r2SCAN run on Re in Cu finished: slope of the stacking-fault energy = -1.22 mJ/m² per at.%, stacking-fault energy of the pure metal = 51.1 mJ/m², volume added per dissolved atom = 4.50 Å³
r²SCAN+rVV10 run on P42/nmc HfO2(100) on I-43d Bi4Si3O12(110) finished: work of separation = 1.43 J/m², shortest distance across = 2.06 Å, interface dipole = -0.219 eV
r²SCAN+rVV10 run on monoclinic Ir4Si5(001)/hexagonal YCuO2(10-10) (remark: this method failed a lab check: work of separation) finished: work of separation = 2.10 J/m²
r2SCAN run on Cu/a-Al2O3 (remark: a learned potential made the glass) finished: work function of the parted electrode = 4.30 eV, unrelaxed work of separation = 1.10 J/m²
r2SCAN run on Zr2Mn3Ni [R-3m] finished: calculated band gap = 0.00 eV
r²SCAN+rVV10 with HSE06 band edges run on P4/nmm SnO(001) on I4/mmm Sr3Ti2O7(001) finished: valence offset (film less substrate) = 0.611 eV, conduction offset (film less substrate) = -2.60 eV
HSE06 + SOC run on GaSb/Hg0.4375Mg0.5625Se on ZnTe(110) finished: hole barrier from the first layer into the second = 1.56 eV, calculated first layer's gap = 0.618 eV, calculated second layer's gap = 1.51 eV
r²SCAN+rVV10 run on Im-3m Fe(110) on R-3m Ba3As2O8(01-12) (remark: this method failed a lab check: work of separation) finished: work of separation = 0.969 J/m²